{"compound": "α-V2O5", "space_group": "Pmmn", "method": "r2SCAN+rVV10", "pressure derivative of the band gap [meV/GPa]": -90.9, "theoretical band gap volume deformation potential [eV]": 4.38, "theoretical direct band gap deformation potential ∂Eg,dir/∂ln V [eV]": 2.40, "K [GPa]": 48.2, "expt.": "bulk modulus = 50 GPa"}